First-principles data

crystal	case	functional	remark	¹⁷O quadrupole coupling constant (C_Q) [MHz]	EFG asymmetry parameter η
amorphous InGaZnO4 of low density (5.24 g/cm³)	O atom (bonded to 2 Ga and 1 Zn; to 1 In and 2 Ga without the defect; 1.95 Å from the defect) at an O vacancy (charge +2; the missing O was bonded to 2 Ga and 1 Zn; nearest metals Zn at 1.7 Å, Ga at 2.6 Å, Ga at 2.8 Å, Ga at 3.6 Å and Ga at 3.7 Å)	r2SCAN	such values missed their lab check; a learned potential made the glass; includes a lasting rearrangement of the glass	6.07	0.11